DFT results

compound & system & method & remark & result \\
\hline
otherwise H-covered Si(001)-2×1, with one As atom as the first atom's partner in its dimer & reaction Cl* + H* → HCl(g) (recombinative desorption) at neighbouring atoms of two dimers in one row (Si-Cl and Si-H), no H on As, 2.36 nm² cell & rev-vdW-DF2//r2SCAN+rVV10 & not checked against measurements & reaction energy ΔE$_r$ to the isolated products 3.14 eV \\
gaseous Ge(allyl)Me3 & name: (allyl)trimethylgermane & ωB97M-V//ωB97X-D3(BJ) & - & C 2p character of the orbital vacated on vertical ionization 84 %; Ge 4p character of the orbital vacated on vertical ionization 8 %; H 1s character of the orbital vacated on vertical ionization 4 %; root-mean-square orbital radius r$_{rms}$ of the electron removed by vertical ionization 2.0 Å \\
pristine Cu(111) & reaction Hf(NMe2)4 → C8H23HfN4* + H* (by C-H scission; Hf(NMe2)4 = tetrakis(dimethylamido)hafnium) at a full inhibitor layer of 2,2,6,6-tetramethyl-3,5-heptanedione (enol) (bound by Hthd → C11H19O2* + ½ H2; 1.3 per nm²), 1.48 nm² periodic slab, gas held at 10 Pa & transition-state theory on rev-vdW-DF2//r2SCAN+rVV10 & not checked against measurements; assumes that the H is carried off; the inhibitors move aside, over an unknown barrier; with estimated vibrations & log₁₀ of the net reaction rate per surface site (s⁻¹) at 150 °C, side reactions ignored -9.3; log₁₀ of the net reaction rate per surface site (s⁻¹) at 250 °C, side reactions ignored -8.6; log₁₀ of the net reaction rate per surface site (s⁻¹) at 350 °C, side reactions ignored -8.1 \\
carbon-doped oxide (SiCOH) with two CH3 for every three Si (amorphous Si$_{27}$C$_{18}$O$_{45}$H$_{54}$ model) & one Ar atom, deepest energy well in a single cell, centered 2.81 Å from the closest atom of the undisturbed matrix, with a closest contact of 2.90 Å between Ar and H & r2SCAN on r2SCAN+rVV10 geometries & not checked against measurements; the glass is a bond-switching model & E$_{sol}$ (vs. free gas, < 0 if bound) -0.03 eV \\